Task: estimate the DD-r2SCAN result for a pair made of a Si vacancy defect and substitutional B on the C site in 4H-SiC (Si at the h site, C at the k site, total moment 1 μB for q = +2 and 0 μB for q = +1, metastable geometry for q = +1) (remark: it has rearranged away from the named sites; a lower state was found; one charge is never the lowest (negative U); the same atoms are lower as another defect; such barriers missed their lab check, and real ones can be far lower).
Answer: E$_{b}$ (Marcus), electron capture, q = +2 1.85 eV

Q: What does r2SCAN+rVV10 give for the etch step (*O)3SiF + COF2(g) → (*O)2SiF2 + *OCOF (COF2 breaking the Si-O back bond) on a-SiO$_{2}$ surface at a coverage of 4.1 F nm⁻² (at the Si atom initially bonded to one F (1.56 Å) and three O (1.61, 1.62, 1.64 Å), 1.64 Å bond cleaved, 1.45 nm² surface cell) (remark: this method missed its lab check on barriers; one patch of a glass that a learned potential made; one site of one small amorphous model; the surface is metastable, as it has a lower form)?
A: The activation barrier relative to the adsorbed reactants is 1.78 eV, the E(TS) − E(separated reactants) is 1.37 eV, the ΔE‡_rev is 3.04 eV and the overall activation energy (maximum energy increase from any state to any subsequent state) is 1.78 eV.

Q: What does DFT-PBEsol give for perovskite BaTiO$_{3}$ with 2 Ba replaced by Na and 2 Ti by Nb in a supercell of 8 formula units (one quasirandom supercell, relaxed to zero stress, Cm, pseudocubic axes chosen so that a ≤ b ≤ c) (remark: the same calculation in r2SCAN+rVV10 missed its lab check; the cell is polar, so this may be a frozen ferroelectric's response)?
A: The soft phonon frequency for polarization along a is 87 cm^-1, the soft-mode frequency (E ∥ b) is 87 cm^-1, the soft-mode wavenumber along c is 89 cm^-1, the proportion of the ionic dielectric response along a arising from the soft phonon is 0.21, the soft-mode share of the b-axis lattice permittivity is 0.21 and the soft-mode share of the c-axis lattice permittivity is 0.15.

Q: What does DFT-r2SCAN give for an In atom (bonded to 5 O; 3.45 Å from the defect) at interstitial H (charge -1; as H on metal; nearest metals Zn at 1.8 Å, Ga at 1.8 Å, Zn at 2.2 Å, Zn at 2.5 Å and Zn at 2.7 Å) in amorphous phase of In-Ga-Zn-O with 1:1:4 cation stoichiometry (remark: such values missed their lab check, which had only other elements; a learned potential made the glass; usually not the lowest form at this charge)?
A: The ¹¹⁵In NQCC (C_Q) is 276 MHz and the quadrupolar asymmetry is 0.73.

Q: What does r2SCAN+rVV10 give for individual Nb atom on a free-standing 1H-MoTe$_{2}$ membrane with a single-atom Mo vacancy (as adsorbed)?
A: The electrons lost by Nb according to Bader charge analysis is 0.93 e, the Nb magnetic moment (Hirshfeld) is 2.08 μ_B, the total magnetic moment is 3 μ_B and the shortest Nb–Te distance d$_{min}$ is 2.62 Å.

Q: What does r2SCAN + T-matrix and Boltzmann transport give for Mn on In's site in ZnInGaO4 (space group R3m) (ordered model, charge +1, 3 unpaired electrons, no free-carrier scattering, 1e20 defects/cm³, averaged over directions) (remark: this method missed its lab check on dopants that give free carriers; the defect's scattering is probably a little low; leaves out scattering by the defect's spin or reorientation; the change in the bonds probably reaches beyond the atoms calculated; the real, disordered material conducts heat much less well; probably a little high, from the phonon mesh)?
A: The lattice thermal conductivity reduction at 300 K is 10 % and the defect contribution to the thermal resistivity at 300 K is 4.7 m K/kW.

Q: What does rev-vdW-DF2//r2SCAN+rVV10 give for the reaction HBr(g) → Br(surface) + 1/2 H2(g) on initially adsorbate-free CoSi$_{2}$(111) with an outermost Si-Co-Si trilayer, bearing 16.4 adsorbed Br atoms per nm² (simulation cell with a 1.10 nm² cross-section parallel to the surface) (remark: not checked against measurements; a rebuilt layer, which a real surface needn't reach; r2SCAN+rVV10's magnetism here may be an artefact)?
A: The integral reaction energy at this coverage, averaged from zero coverage is -0.64 eV.

Task: estimate the HSE06 on r2SCAN geometries result for an O atom (of a hydroxyl; neighbours In at 2.18 Å (which has 5 O), In at 2.18 Å (6 O); H at 0.968 Å; 0.97 Å from the defect) at interstitial H (charge -1; as a hydroxyl; nearest metals In at 2.5 Å, In at 2.6 Å, In at 2.7 Å, Ga at 2.8 Å and Ga at 3.1 Å) in amorphous indium gallium oxide with an atomic In:Ga ratio of 2:1 (remark: such values missed their lab check; a learned potential made the glass; metals trap two of the electrons, and in HSE06 such forms are almost never as stable as charge +1; includes a lasting rearrangement of the glass; the sign means little, as η is near 1).
Answer: electric quadrupole coupling constant C_Q of the O-17 nucleus 7.17 MHz and quadrupolar asymmetry 0.78

Q: What does HISS give for Ga on Zr's site in monoclinic ZrO2 (space group P21/c) (net spin 2 μB at charge +1 and 1 μB at charge 0, in a metastable form at charge +1) (remark: the same atoms are lower as another defect; the host itself traps this carrier about as well; this method missed its lab check)?
A: The (0/+1) donor level above the valence band is 0.91 eV and the (0/+1) donor level below the conduction band is 5.22 eV.

Q: What does DD-r2SCAN give for a pair made of a Zn vacancy defect and substitutional N on the O site in wurtzite ZnO (space group P6$_{3}$mc) (M$_{tot}$ = 1 μ_B at q = 0, M$_{tot}$ = 2 μ_B at q = -1, metastable state at q = 0) (remark: one charge is never the lowest (negative U); may be a broken-symmetry spin state; the carrier's state changes on the way, so the curve is extrapolated; the carrier changes its orbital on the way; such barriers missed their lab check, and real ones can be far lower)?
A: The E$_{b}$ (Marcus), electron capture, q = 0 is 0.44 eV.

Task: estimate the r2SCAN ΔSCF on r2SCAN+rVV10 geometries result for a C atom (in C11H10Co2O5; bonded to 2 C and 2 Co) of the adsorbed product of the step CCTBA → CO* + C11H10Co2O5* (CCTBA dissociates at its Co-C bond) on clean Cu(111) (θ = 1.14 nm⁻²) (remark: not checked against measurements; the product may have lower forms).
Answer: core-level C 1s binding-energy shift (relative to C bonded to 2 C and 2 Co in gaseous CCTBA, after adding the adsorbate-free surface's work function) -1.57 eV, initial-state part of the C 1s shift (relative to C bonded to 2 C and 2 Co in gaseous CCTBA, after adding the adsorbate-free surface's work function) 0.44 eV and final-state (screening) part of the C 1s shift (relative to C bonded to 2 C and 2 Co in gaseous CCTBA, after adding the adsorbate-free surface's work function) -2.01 eV

Q: What does r2SCAN+rVV10 give for a supported In_6 cluster on 1L HfS$_{2}$ (1T polytype) (most stable structure that is 3D or stands on the surface)?
A: The minimum In-In interatomic distance in the cluster is 2.96 Å, the shortest distance to a surface S atom is 2.71 Å, the Σq_Bader over the cluster atoms is 2.30 e, the m$_{s}$ of the cluster (Hirshfeld, net) is 0.0 μ_B and the adhesion energy relative to the free cluster frozen in its supported geometry (positive = bound) is 4.44 eV.

Task: estimate the r2SCAN on HSE06 geometries result for a pair made of substitutional Ti on the Hf site and a Si-on-Hf antisite defect in hafnon (HfSiO$_{4}$) (charge +1, spin 1/2, about C1 symmetry, nucleus: Ti with 7 O at 1.88 to 2.17 Å, part of the defect, 5.41 Å from the atom with the most spin) (remark: not checked against measurements).
Answer: C$_{Q}$(⁴⁷Ti) 22.1 MHz

Q: What does rev-vdW-DF2 + harmonic transition-state theory give for bulkward diffusion of H at C54-phase TiSi$_{2}$(131) (Si/Ti termination) (axes a < b < c, 1.4 H atoms/nm², from its most stable site on the surface to that up to 2.15 Å deep, no tunneling) (remark: not checked against measurements)?
A: The log₁₀[k(200 °C)/s⁻¹] is 4.0, the log₁₀[k(300 °C)/s⁻¹] is 5.6 and the log₁₀[k(400 °C)/s⁻¹] is 6.7.

Q: What does B2GP-PLYP-D3(BJ)//ωB97X-D3(BJ) give for the gas-phase dissociative electron attachment e⁻ + YCl2(NEt2) → YCl(NEt2) + Cl⁻ (remark: not checked against measurements)?
A: The 0 K thermochemical limit for the reaction is 1.89 eV.

Task: estimate the DFT (LDA) result for wurtzite AlN doped with Hf (6.25% of cation sites), charge-compensated by cation vacancies (2.08% of cation sites) ((0001) film under +3% biaxial strain, one quasirandom Al$_{44}$Hf$_{3}$N$_{48}$ supercell, lowest of the unconstrained polarization-reversal paths found, 48 f.u. reversed) (remark: not checked against measurements).
Answer: energy barrier to polarisation reversal, ΔE$_{b}$ 65.7 meV per formula unit

Q: What does transition-state theory on RPBE with r2SCAN+rVV10's prefactor give for a single boron atom on the (100) face of iridium (remark: the same calculation in r2SCAN+rVV10 missed its lab check on barriers)?
A: The site-to-site jump frequency per path along the easiest direction at 25 °C is 1.2e-15 s⁻¹, the site-to-site jump frequency per path along the easiest direction at 100 °C is 4.9e-10 s⁻¹, the site-to-site jump frequency per path along the easiest direction at 250 °C is 0.0012 s⁻¹ and the site-to-site jump frequency per path along the easiest direction at 400 °C is 4.2 s⁻¹.

Q: What does PW6B95-D3(BJ)//ωB97X-D3(BJ) give for the pre-reaction complex of the gas-phase insertion Al(CH$_{3}$)$_{2}$Cl + SiHCl → Al(SiHCl$_{2}$)(CH$_{3}$)$_{2}$ (total electron spin 0) (remark: not checked against measurements)?
A: The enthalpy at 298 K with respect to the infinitely separated reactants is -111.6 kJ/mol.

Task: estimate the HSE06-D3(BJ)//r2SCAN+rVV10 result for the reaction N-H* + SbCl3 → N-SbCl2* + HCl (first ligand exchange) on β-Si$_{3}$N$_{4}$(0001) with mixed NH$_{2}$ (6.0 per nm²) and NH (6.0 per nm²) termination (cell cross-section 1.50 nm² parallel to the surface) (remark: r2SCAN+rVV10 missed its lab check on barriers; a higher saddle may lie on the way; no saddle was found).
Answer: activation barrier relative to the adsorbed state 1.59 eV

Q: What does r2SCAN-D4/SMD//B3LYP-D4 give for the aqueous oxidation of the Si-Si bond of SiH2(SiH3)-SiH3 (a cluster model of silicon) by HO2⁻ (1 further explicit water, etchant at 1 mol/L, multistep oxidation) (remark: this method missed its lab check; with so few waters the barrier may be far off)?
A: The ΔG‡(25 °C, largest rise from reactants or any earlier minimum) is 25.1 kJ/mol and the log10(k$_{Eyring}$/s⁻¹) per bond at 25 °C with 1 mol/L etchant is 8.4.

Q: What does r2SCAN+rVV10 give for the band of the antisymmetric deformation of SiH3 bonded to Si (2 modes per cell) at the reacting site after the step Si2H6(g) → Si2H5* + H* (at the two atoms of one dimer (bare Si and bare Si)) on clean 2×1-reconstructed Si$_{0.5}$Ge$_{0.5}$(001) surface (cell covering 2.5 square nanometres) (remark: the product may have lower forms)?
A: The intensity-weighted ⟨ν̃_harm⟩ is 932 cm^-1 and the harmonic frequency ω of the deuterated analog (D for H) is 670 cm^-1.

Task: estimate the r2SCAN-D4/SMD//B3LYP-D4 with no outer waters result for the displacement of 3 H$_{2}$O from [Ge(H$_{2}$O)$_{4}$]²⁺(aq) by C$_{6}$H$_{4}$O$_{2}$²⁻(aq) to form [Ge(C$_{6}$H$_{4}$O$_{2}$)(H$_{2}$O)](aq) (ligand, in any protonation state: catecholate) (remark: the same calculation in ωB97M-V/SMD missed its lab check; the method's mean absolute error on like measurements is 10.1 log units).
Answer: log10 of the complex formation constant at 25 °C 51.2

Q: What does DFT-PBEsol give for randomly placed Cl atoms on W sites in W (space group Im-3m) (3.0 per 100 lattice sites)?
A: The typical spacing from one chlorine atom to the closest other chlorine atom is 5.28 Å, the typical distance d(Cl–W) to the closest W atom is 2.46 Å and the typical spacing from one tungsten atom to the closest other tungsten atom is 2.70 Å.

Q: What does rev-vdW-DF2 give for the band of the N-H stretch of NH bonded to Hf and Si (one mode per cell) at the reacting site after the step N-H* + Hf(NEtMe)4 → N-Hf(NEtMe)3* + HNEtMe on Si(100)-(2×1), with one NH2 and one H on each dimer, and every NH2 on the same side of the row (1.2 nm² cell) (remark: not checked against measurements; the product may have lower forms)?
A: The absolute IR intensity A per cell (E-field perpendicular to the surface) is 0.0 km/mol.